Simulation summary

transition-state theory with Eckart tunneling on ωB97M-V//ωB97X-D3(BJ) predicts that the gas-phase protolysis Ir(EtCp)(chd) + HCOOH → Ir(HCOO)(chd) + EtCpH (EtCpH: 1-ethylcyclopentadiene, chd: 1,3-cyclohexadiene) (remark: this method missed its lab check on rates) has a log10 of the reaction probability per collision (100 °C, high-pressure limit) of -25.8, a log10 of the reaction probability per collision (200 °C, high-pressure limit) of -21.7, a log10 of the reaction probability per collision (300 °C, high-pressure limit) of -18.9 and a log10 of the reaction probability per collision (400 °C, high-pressure limit) of -16.9.
transition-state theory on rev-vdW-DF2//r²SCAN+rVV10 gives the reaction Mo(CO)6 → Mo(CO)5* + CO* at a full inhibitor layer of aniline (bound by aniline → C6H6N* + ½ H2; 2.0 per nm²) on bare tungsten(110) (surface cell area 1.48 nm², p = 10 Pa) (remark: not checked against measurements; an upper limit; with estimated vibrations) a log10 of the reaction probability per collision (250 °C) of 0.0.
transition-state theory on r²SCAN+rVV10 gives the reaction [C4H9O3P]H* + Mo(NtBu)2(NMe2)2 → [C4H9O3P]Mo(NtBu)2(NMe2)* + HNMe2 (Mo(NtBu)2(NMe2)2 = bis(tert-butylimido)bis(dimethylamido)molybdenum) at a full inhibitor layer of butylphosphonic acid (bound by BuPO3H2 + OH* → PC4H10O3* + H2O; 5.4 per nm²), less one molecule per cell, on amorphous Al₂O₃ surface with an OH density of 7.2 nm⁻² (surface cell area 1.11 nm², p = 10 Pa) (remark: not checked against measurements; an upper limit; one patch of a glass that a learned potential made; the reference layer relaxed to a lower form; the slab has a lower form; with estimated vibrations) a log10 of the reaction probability per collision (250 °C) of 0.0.
transition-state theory on r²SCAN+rVV10 predicts that the reaction OH* + tBuCOOH → O2CtBu* + H2O (tBuCOOH = pivalic acid) on amorphous HfO₂ surface with an OH density of 6.7 nm⁻² (surface cell area 1.19 nm², p = 10 Pa) (remark: this method missed its lab check on sticking probabilities; an upper limit; no saddle was found; one patch of a glass that a learned potential made; with estimated vibrations) has a log10 of the reaction probability per collision (250 °C) of 0.0.
transition-state theory with Eckart tunneling on ωB97M-V//ωB97X-D3(BJ) gives the gas-phase addition MoOCl3 + H2O → Mo(OH)2Cl3 (remark: not checked against measurements; may be far slower at low pressure) a log10 of the reaction probability per collision (100 °C, high-pressure limit) of -15.7, a log10 of the reaction probability per collision (200 °C, high-pressure limit) of -13.5, a log10 of the reaction probability per collision (300 °C, high-pressure limit) of -12.0 and a log10 of the reaction probability per collision (400 °C, high-pressure limit) of -10.9.
transition-state theory with Eckart tunneling on ωB97M-V//ωB97X-D3(BJ) predicts that the gas-phase reaction Si(CH3)3(N(CH3)2) + HOSiH2OSiH2OH → Si(CH3)3(OSiH2OSiH2OH) + HN(CH3)2 (second reactant: a molecular model of a pair of neighbouring silanols; surface modeled: silica) (remark: not checked against measurements; a proton relay through the neighboring OH wasn't searched, and can be far lower; part of the path wasn't followed, so the barrier may be higher) has a log10 of the reaction probability per collision (100 °C, high-pressure limit) of -11.4, a log10 of the reaction probability per collision (200 °C, high-pressure limit) of -10.8, a log10 of the reaction probability per collision (300 °C, high-pressure limit) of -10.3 and a log10 of the reaction probability per collision (400 °C, high-pressure limit) of -10.0.
transition-state theory on r²SCAN+rVV10 predicts that the reaction MoCl5 → MoCl4* + Cl* at a full inhibitor layer of hexafluoroacetylacetone (enol) (bound by Hhfac → C5HO2F6* + ½ H2; 2.6 per nm²), less one molecule per cell, on bare Mo(110) (1.54 nm² cell, gas at 10 Pa) (remark: not checked against measurements; an upper limit; with estimated vibrations) has a log10 of the reaction probability per collision (400 °C) of 0.0.
transition-state theory with Eckart tunneling on ωB97M-V//ωB97X-D3(BJ) gives the insertion channel of the gas-phase SiH₂ + MoO₂Br₂ reaction leading to MoO₂(SiH₂Br)Br (remark: this method missed its lab check on rates; in ωB97M-V at 300 °C it's limited by collisions, so only an upper bound; overstated, as the saddle lies below the reactants; may be far slower at low pressure) a log10 of the reaction probability per collision (100 °C, high-pressure limit) of 0.0, a log10 of the reaction probability per collision (200 °C, high-pressure limit) of 0.0, a log10 of the reaction probability per collision (300 °C, high-pressure limit) of 0.0 and a log10 of the reaction probability per collision (400 °C, high-pressure limit) of 0.0.
transition-state theory with Eckart tunneling on ωB97M-V//ωB97X-D3(BJ) gives the gas-phase reaction between MoO₂F₂ and SiH₄ yielding the addition product MoO(SiH₃)(OH)F₂ (remark: not checked against measurements; may be far slower at low pressure) a log10 of the reaction probability per collision (100 °C, high-pressure limit) of -26.6, a log10 of the reaction probability per collision (200 °C, high-pressure limit) of -21.9, a log10 of the reaction probability per collision (300 °C, high-pressure limit) of -18.8 and a log10 of the reaction probability per collision (400 °C, high-pressure limit) of -16.5.
transition-state theory on optB88-vdW//r²SCAN+rVV10 predicts that the reaction RuO4 → RuO3* + O* at a full inhibitor layer of C6H6 (bound by C6H6 → C6H6*; 2.5 per nm²) on bare ruthenium(0001) (surface cell area 1.57 nm², p = 10 Pa) (remark: not checked against measurements; an upper limit; the inhibitors move aside, over an unknown barrier; with estimated vibrations) has a log10 of the reaction probability per collision (250 °C) of 0.0.
transition-state theory with Eckart tunneling on ωB97M-V//ωB97X-D3(BJ) predicts that the gas-phase protolysis Rh(CH2CHCH2)3 + HN(CH3)2 → Rh(CH2CHCH2)2(N(CH3)2) + CH3CHCH2 (remark: this method missed its lab check on rates) has a log10 of the reaction probability per collision (100 °C, high-pressure limit) of -17.9, a log10 of the reaction probability per collision (200 °C, high-pressure limit) of -15.5, a log10 of the reaction probability per collision (300 °C, high-pressure limit) of -13.9 and a log10 of the reaction probability per collision (400 °C, high-pressure limit) of -12.7.
transition-state theory on optB88-vdW//r²SCAN+rVV10 gives the reaction [C2H3O2]* + Mo(PhEt)2 → [C2H3O2]Mo(PhEt)* + PhEt (Mo(PhEt)2 = bis(ethylbenzene)molybdenum) at a full inhibitor layer of acetic acid (bound by AcOH + OH* → C2H3O2* + H2O; 3.4 per nm²), less one molecule per cell, on amorphous SiO₂ surface with an OH density of 4.1 nm⁻² (surface cell area 1.45 nm², p = 10 Pa) (remark: not checked against measurements; from a constrained structure, not a true saddle; one patch of a glass that a learned potential made; the constraint may raise the top; the products lie above the transition state; the slab has a lower form; with estimated vibrations) a log10 of the reaction probability per collision (250 °C) of -15.2.
transition-state theory with Eckart tunneling on ωB97M-V//ωB97X-D3(BJ) gives the gas-phase reaction MoCl5 + SiF(OSiH3)3 → MoCl4F + SiCl(OSiH3)3 (second reactant: a molecular model of a fluoride; surface modeled: silica) (remark: not checked against measurements) a log10 of the reaction probability per collision (100 °C, high-pressure limit) of -18.0, a log10 of the reaction probability per collision (200 °C, high-pressure limit) of -15.7, a log10 of the reaction probability per collision (300 °C, high-pressure limit) of -14.2 and a log10 of the reaction probability per collision (400 °C, high-pressure limit) of -13.1.
transition-state theory with Eckart tunneling on ωB97M-V//ωB97X-D3(BJ) gives the reaction of SiH₂I₂ with SiH₄ to form SiH₃SiH₂I and HI in the gas phase (remark: not checked against measurements) a log10 of the reaction probability per collision (100 °C, high-pressure limit) of -32.7, a log10 of the reaction probability per collision (200 °C, high-pressure limit) of -26.5, a log10 of the reaction probability per collision (300 °C, high-pressure limit) of -22.4 and a log10 of the reaction probability per collision (400 °C, high-pressure limit) of -19.5.
transition-state theory with Eckart tunneling on ωB97M-V//ωB97X-D3(BJ) gives the gas-phase ligand exchange Ir(CH2CHCH2)(CO)3 + Si2H6 → IrH(CO)3 + CH2CHCH2SiH2SiH3 (remark: not checked against measurements; part of the path wasn't followed, so the barrier may be higher; one step's saddle wasn't found in DFT) a log10 of the reaction probability per collision (100 °C, high-pressure limit) of -17.8, a log10 of the reaction probability per collision (200 °C, high-pressure limit) of -15.1, a log10 of the reaction probability per collision (300 °C, high-pressure limit) of -13.4 and a log10 of the reaction probability per collision (400 °C, high-pressure limit) of -12.2.
transition-state theory with Eckart tunneling on ωB97M-V//ωB97X-D3(BJ) gives the gas-phase ligand exchange IrCp(CO)2 + Al(CH3)3 → Ir(CH3)(CO)2 + Al(CH3)2Cp (remark: not checked against measurements; one step's saddle wasn't found in DFT) a log10 of the reaction probability per collision (100 °C, high-pressure limit) of -22.4, a log10 of the reaction probability per collision (200 °C, high-pressure limit) of -18.1, a log10 of the reaction probability per collision (300 °C, high-pressure limit) of -15.8 and a log10 of the reaction probability per collision (400 °C, high-pressure limit) of -14.3.
transition-state theory with Eckart tunneling on ωB97M-V//ωB97X-D3(BJ) gives the gas-phase reaction Ru(EtCp)(dmpd) + Si(NH2)4 → Ru(NHSi(NH2)3)(EtCp) + Hdmpd (second reactant: a molecular model of an amino group; surface modeled: silicon nitride; Hdmpd: 2,4-dimethyl-1,3-pentadiene, dmpd: 2,4-dimethylpentadienyl) (remark: not checked against measurements) a log10 of the reaction probability per collision (100 °C, high-pressure limit) of -21.7, a log10 of the reaction probability per collision (200 °C, high-pressure limit) of -18.5, a log10 of the reaction probability per collision (300 °C, high-pressure limit) of -16.4 and a log10 of the reaction probability per collision (400 °C, high-pressure limit) of -14.9.
transition-state theory on rev-vdW-DF2//r²SCAN+rVV10 predicts that the reaction O-H* + Mo(NtBu)2(NMe2)2 → O-Mo(NtBu)2(NMe2)* + HNMe2 (Mo(NtBu)2(NMe2)2 = bis(tert-butylimido)bis(dimethylamido)molybdenum) on a-WO₃ with 4.1 OH/nm² (W native oxide model) (surface cell area 1.46 nm², p = 10 Pa) (remark: this method missed its lab check on sticking probabilities; an upper limit; no saddle was found; one patch of a glass that a learned potential made) has a log10 of the reaction probability per collision (250 °C) of 0.0.
transition-state theory with Eckart tunneling on ωB97M-V//ωB97X-D3(BJ) gives the gas-phase reaction HF + Si(OH)(OSiH3)3 → H2O + SiF(OSiH3)3 (second reactant: a molecular model of a lone silanol; surface modeled: silica) (remark: not checked against measurements) a log10 of the reaction probability per collision (100 °C, high-pressure limit) of -14.6, a log10 of the reaction probability per collision (200 °C, high-pressure limit) of -12.7, a log10 of the reaction probability per collision (300 °C, high-pressure limit) of -11.4 and a log10 of the reaction probability per collision (400 °C, high-pressure limit) of -10.4.
transition-state theory on r²SCAN+rVV10 gives the reaction [C4H11O3Si]* + Ru(tmm)(CO)3 → [C4H11O3Si]Ru(tmm)(CO)2* + CO (Ru(tmm)(CO)3 = tricarbonyl(trimethylenemethane)ruthenium) at a full inhibitor layer of butyltrihydroxysilane (bound by Si(nBu)(OH)3 → SiC4H11O3* + ½ H2; 5.6 per nm²) on clean (100) surface of TiN (surface cell area 1.78 nm², p = 10 Pa) (remark: not checked against measurements; from a constrained structure, not a true saddle; with estimated vibrations) a log10 of the reaction probability per collision (250 °C) of -81.3.
transition-state theory with Eckart tunneling on ωB97M-V//ωB97X-D3(BJ) gives the gas-phase silylation Ru(EtCp)(dmpd) + SiH4 → Ru(SiH3)(dmpd) + EtCpH (EtCpH: 1-ethylcyclopentadiene, dmpd: 2,4-dimethylpentadienyl) (remark: not checked against measurements; in ωB97M-V at 300 °C it's limited by the products' separation, so only an upper bound; part of the path wasn't followed, so the barrier may be higher) a log10 of the reaction probability per collision (100 °C, high-pressure limit) of -34.4, a log10 of the reaction probability per collision (200 °C, high-pressure limit) of -26.4, a log10 of the reaction probability per collision (300 °C, high-pressure limit) of -21.2 and a log10 of the reaction probability per collision (400 °C, high-pressure limit) of -17.6.
transition-state theory with Eckart tunneling on ωB97M-V//ωB97X-D3(BJ) predicts that the gas-phase reaction between MoO₂Cl₂ and SiH₂Cl₂ yielding the addition product MoO(SiH₂ClO)Cl₃ (remark: not checked against measurements; may be far slower at low pressure) has a log10 of the reaction probability per collision (100 °C, high-pressure limit) of -16.9, a log10 of the reaction probability per collision (200 °C, high-pressure limit) of -14.6, a log10 of the reaction probability per collision (300 °C, high-pressure limit) of -13.1 and a log10 of the reaction probability per collision (400 °C, high-pressure limit) of -12.0.
transition-state theory with Eckart tunneling on ωB97M-V//ωB97X-D3(BJ) gives the gas-phase reaction MoH2Cp2 + HOSiH2OSiH2OH → MoH(OSiH2OSiH2OH)Cp2 + H2 (second reactant: a molecular model of a pair of neighbouring silanols; surface modeled: silica) (remark: not checked against measurements; a proton relay through the neighboring OH wasn't searched, and can be far lower) a log10 of the reaction probability per collision (100 °C, high-pressure limit) of -27.0, a log10 of the reaction probability per collision (200 °C, high-pressure limit) of -22.7, a log10 of the reaction probability per collision (300 °C, high-pressure limit) of -19.9 and a log10 of the reaction probability per collision (400 °C, high-pressure limit) of -17.8.
transition-state theory on r²SCAN+rVV10 gives the reaction N-H* + Mo(NtBu)2(NMe2)2 → N-Mo(NtBu)2(NMe2)* + HNMe2 (Mo(NtBu)2(NMe2)2 = bis(tert-butylimido)bis(dimethylamido)molybdenum) on AlN(0001) with 3/4 ML NH₂ and 1/4 ML NH₃ on the top-layer Al atoms (surface cell area 1.00 nm², p = 10 Pa) (remark: this method missed its lab check on sticking probabilities; a lower path may exist; the polar slab has an unscreened field) a log10 of the reaction probability per collision (250 °C) of -13.1.